Ti8Nb2CrSb5 [I422]; r²SCAN; cell volume per atom 18.4 A^3/atom
Ca5Al2Sn5 [C2/m]; r²SCAN; cell volume per atom 27.3 A^3/atom
Sc4Pd3Sn [R-3m, rhombohedral]; r²SCAN; cell volume per atom 19.0 A^3/atom
Ca2Ni12As7 [P-6, hexagonal]; r²SCAN; cell volume per atom 13.6 A^3/atom
BiCu2Se3 [C2/m]; r²SCAN+rVV10; cell volume per atom 23.1 A^3/atom
BaCuGa2 [R-3m, rhombohedral]; r²SCAN; cell volume per atom 23.8 A^3/atom
Fe2Pt6B [Fm-3m, cubic]; r²SCAN; cell volume per atom 14.3 A^3/atom
FrAcMnSe3 [Cmcm, orthorhombic]; r²SCAN+rVV10; cell volume per atom 35.4 A^3/atom
La6Co2Sb [Immm, orthorhombic]; r²SCAN; cell volume per atom 29.5 A^3/atom
Ba8GaSn2 [C2/m]; r²SCAN; cell volume per atom 45.7 A^3/atom
Ba4BiSbO [I4mm, tetragonal]; r²SCAN+rVV10; cell volume per atom 36.6 A^3/atom
Li3MnSbO6 [C2, monoclinic]; r²SCAN+U; cell volume per atom 10.0 A^3/atom